Simulation summary

- perovskite CeScO3: r²SCAN+U maximum atomic magnetic moment μ_max 0.93 Bohr magnetons, magnetization 0.00 T, E(lowest non-FM order) − E(FM) -1 meV per magnetic atom
- Li2GeVO5 (P4/nmm): r²SCAN+rVV10 maximum atomic magnetic moment μ_max 0.70 Bohr magnetons, magnetization 0.00 T, E(lowest non-FM order) − E(FM) -1 meV per magnetic atom
- Cu5Fe3Cr2S10 (P1): DFT-HSE06 maximum atomic magnetic moment μ_max 3.68 Bohr magnetons, magnetization 0.00 T
- MnNi3 (P6_3/mmc): DFT-r2SCAN maximum atomic magnetic moment μ_max 3.52 Bohr magnetons, magnetization 1.43 T, abs((N_↑ − N_↓)/(N_↑ + N_↓)) at E_F 43 %, E(lowest non-FM order) − E(FM) 87 meV per magnetic atom; vs observed: MnNi3 (Pm-3m): ordered moment 3.18 μB (for Mn, ordered alloy, average Mn moment); MnNi3 (Cu3Au type, ordered, Pm-3m): saturation magnetisation 1.11 T (annealed near 400 C, low temperature, approximate)
- Lu2Mn3Fe (Ama2): DFT-r2SCAN maximum atomic magnetic moment μ_max 3.52 Bohr magnetons, magnetization 0.00 T, abs((N_↑ − N_↓)/(N_↑ + N_↓)) at E_F 0.0 %, E(lowest non-FM order) − E(FM) -143.3 meV per magnetic atom
- MnRhGe (Pnma): DFT-r2SCAN maximum atomic magnetic moment μ_max 3.89 Bohr magnetons, magnetization 1.02 T, abs((N_↑ − N_↓)/(N_↑ + N_↓)) at E_F 3 %, E(lowest non-FM order) − E(FM) 26 meV per magnetic atom
- Bi2Mn2Se5 (P-3m1): DFT-r2SCAN maximum atomic magnetic moment μ_max 4.43 Bohr magnetons, magnetization 0.00 T, E(lowest non-FM order) − E(FM) -25 meV per magnetic atom
- SrThTi2O6 (Pmc2_1): r²SCAN+U maximum atomic magnetic moment μ_max 0.63 Bohr magnetons, magnetization 0.00 T, E(lowest non-FM order) − E(FM) -2 meV per magnetic atom